Calculated properties

TaS2, 2D form | optB88-vdW (remark: doubtful) | density of states N(E) averaged over approximately E_F ± 0.4 eV: 0.624 states/eV per atom
MgO(110), 4.5 Å thin film | revPBE (remark: doubtful: it includes the strain energy of another functional's geometry) | surface formation energy: 2.12 J/m^2 [measured: MgO (Fm-3m): mean surface energy 1.04 J/m² (powder, smoke particles, heat of solution)]
Ta2O5 in Cmmm, As on the O site (As_O) (site 3 of 3), 1/20 substitution | HSE06 | calculated largest energy gap near the Fermi level: 1.348 eV | calculated highest occupied to lowest unoccupied eigenvalue gap: 1.348 eV | net spin magnetic moment per cell: 1 μB | largest atomic spin magnetic moment: 0.383 μB [measured: undoped Ta2O5 (orthorhombic): band gap 4.1 eV]
TaWMo3 in Cm | PBEsol | unit-cell edge length a: 12.99 Å | b-axis length: 4.472 Å | unit-cell edge length c: 2.746 Å | density: 13.72 g cm⁻³ | avg. NN distance r_NN: 2.705 Å | angle β between the conventional lattice vectors a and c: 97.90 deg